Calculated properties

r2SCAN+SOC gives Sb3Te4 (P63/m) (remark: doubtful: it includes the strain energy of another functional's geometry) a formation energy of 0.1 eV per atom.
Experiment gives unstrained HgSe (zinc blende, F-43m) a hole mass of 0.78 m_e. r2SCAN+D3(BJ) predicts that cinnabar-type HgSe (+1.2% shear, axes [11-20] and [1-100]) (remark: doubtful: two programs disagree under rev-vdW-DF2) has a hole mass (harmonic mean over directions) of 1.188 m_e.
HSE06 hybrid DFT gives Ba3SrSi2O8 (Amm2) a density of 6.017 g/cm³, a mean distance to the nearest neighbour of 2.052 Å, a lattice constant a of 5.411 Å, a lattice constant b of 5.410 Å, a lattice constant c of 12.89 Å and a mean distance from the Si site to its 6 nearest neighbours of 1.859 Å.
r2SCAN meta-GGA gives TiRh (P4/mmm) (+3% uniaxial strain along [001], other dimensions held) a mean distance to the nearest neighbour of 2.721 Å, a shortest distance from Rh to its first shell of neighbours of 2.721 Å and a longest distance from Rh to its first shell of neighbours of 2.950 Å.
MS-B86bl predicts that MgPt5P (P4/mmm) has a density of states within about 0.2 eV of the Fermi level of 0.414 states/eV per atom.
HSE06 hybrid DFT gives K2InBiI6 (R3) a formation energy of -1.0 eV per atom.
r2SCAN+D3(BJ) gives Sr2SeI2 (P-3m1) a volume of 39 Å³ per atom.
DFT (PBEsol) gives Fe6GaSi (R-3m) a volume of 11 Å³ per atom.
HSE06 hybrid DFT predicts that MgCdSeTe (R3m) ((10-10) plane strained biaxially by +2%) has a calculated band gap of 1.6 eV.
WC predicts that Mg2PdAl (P4/mmm) has a density of states within about 0.2 eV of the Fermi level of 0.340 states/eV per atom and a mean Fermi velocity of 9.314 10⁵ m/s.
OFR2 predicts that LaCrC2 (Amm2) (at 2 GPa) has a calculated band gap of 0.0 eV.
r2SCAN meta-GGA gives Ca2C3 (Pnnm) a hole mass (harmonic mean over directions) of 1.377 m_e.
revTPSS gives Y2ScAlN4 (C2/m) (remark: doubtful: it includes the strain energy of another functional's geometry) a formation energy of -1.6 eV per atom.
DFT (PBEsol) gives Ru5CoAl4 (P4/mmm) a density of 8.630 g/cm³, a mean distance to the nearest neighbour of 2.545 Å, a lattice constant a of 2.948 Å, a lattice constant c of 14.88 Å and a mean distance from the Ru site to its 8 nearest neighbours of 2.562 Å.
r2SCAN-L gives Mo3B4 (Immm) a density of states within about 0.2 eV of the Fermi level of 0.448 states/eV per atom.
r2SCAN+rVV10 gives CoNi2Sn3 (P-3m1) (in the unit cell of CoNi2Al3) a density of states within about 0.2 eV of the Fermi level of 0.223 states/eV per atom.